DFT results

With hybrid DFT (HSE06), we obtain for rhombohedral FrBiF6 (R-3) a computed energy band gap of 5.14 eV. Calculations on Sr2CaP2 (Cmc21) with DFT (r2SCAN) yield a computed energy band gap of 1.74 eV. Calculations on rhombohedral MgGa2Te2S2 (R-3m) with r2SCAN+rVV10 yield an effective mass of electrons of 0.35 mₑ. Calculations on tetragonal HfTaCN (P4/mmm) with DFT (r2SCAN) yield a computed energy band gap of 0.00 eV. Calculations on trigonal GeAsTe4I3 (P3m1) with r2SCAN+D4 yield an E_form of -0.10 eV atom⁻¹. Calculations on monoclinic NaBa2(HF2)F4 (C2/m) with DFT (r2SCAN) yield an E_form of -3.42 eV atom⁻¹. Calculations on orthorhombic BeB2C2 (Pmmn) with DFT (r2SCAN) yield a net spin moment of 0.00 μB/atom. With r2SCAN+rVV10, we obtain for Na2AlBS4 (P2/c) a density of 2.31 g/cc, a decomposition energy (negative if stable) of 17 meV atom⁻¹ and a cohesive energy of 4.22 eV atom⁻¹. With DFT (PBEsol), we obtain for trigonal Sc2TiN3 (P-3m1) a net spin moment of 0.00 μB/atom. Calculations on tetragonal CaCoRuAs2 (I-4m2) with DFT (r2SCAN) yield an E_form of -0.63 eV atom⁻¹. With r2SCAN+rVV10, we obtain for Li2Ge3ON4 (P21) a computed Kane energy parameter of the lowest vertical band-to-band transition of 3.05 eV. With DFT (r2SCAN), we obtain for LiZn2InO4 (Pc) a volume per atom of 12.3 Å^3/atom. With DFT (r2SCAN), we obtain for BaGe2 (P4332) a net spin moment of 0.00 μB/atom. Calculations on orthorhombic CaCl2 (Pbcn) with hybrid DFT (HSE06) yield a computed min. direct gap of 7.17 eV. In experiments on CaCl2 (Pnnm), the band gap is 10.5 eV (single crystal, XPS and quantum yield). With r2SCAN with spin-orbit coupling, we obtain for rhombohedral Sb2PoTe2 (R-3m) a band gap calculated with r2SCAN including spin-orbit coupling of 0.04 eV and a topological bandgap E_g from r2SCAN of 0.04 eV. With r2SCAN+rVV10 with independent particles and G0W0's gap, we obtain for tetragonal LiBaP (P4/nmm) (gap: G0W0, wavelength: 589, thickness: 100) a polarization anisotropy of the absorption onset of 0.44 eV, an absorption coefficient at 589 nm of 5.72 per μm, a maximum theoretical power conversion efficiency (PCE) of a solar absorber layer 100 nm thick of 20.9 % and a high-frequency dielectric constant ε_∞ in the independent-particle approximation of 8.22. With r2SCAN+rVV10, we obtain for CrVO4-type TiPO4 a density of 3.60 g/cc, a decomposition energy (negative if stable) of 16 meV atom⁻¹ and a cohesive energy of 6.14 eV atom⁻¹. With r2SCAN+rVV10, we obtain for B1 BaTe a net spin moment of 0.00 μB/atom. Calculations on tetragonal PbO (I4/mmm) with hybrid DFT (HSE06) yield a net spin moment of 0.00 μB/atom. With DFT (r2SCAN), we obtain for ZrNiSn half-Heusler an E_form of -0.75 eV atom⁻¹. With DFT (PBEsol), we obtain for tetragonal ZrNiPt2 (P4/mmm) an E_form of -0.89 eV atom⁻¹. With vdW-DF3-opt2, we obtain for Pb2NbMoS4 (P-6m2) an E_form of -0.80 eV atom⁻¹. Calculations on tetragonal LiPbSeBr (P4/nmm) with optB86b-vdW yield an E_form of -0.99 eV atom⁻¹. With hybrid DFT (HSE06), we obtain for ordered inverse spinel Mg2SnO4 (P4_122) a computed min. direct gap of 4.91 eV, a density of 4.78 g/cc and a decomposition energy (negative if stable) of -20 meV atom⁻¹. In experiments on Mg2SnO4 (spinel, Fd-3m), the density is 4.864 g/cm³ (X-ray density).